Calculated properties

Ga7N5P2 (R3m) | PET-OMat-S (machine-learned potential) | VRH shear modulus G: 70.44 GPa | E_Hill: 176.9 GPa | second-order elastic constant C11: 214.1 GPa | second-order elastic constant C12: 67.48 GPa | second-order elastic constant C13: 62.73 GPa | second-order elastic constant C33: 279.5 GPa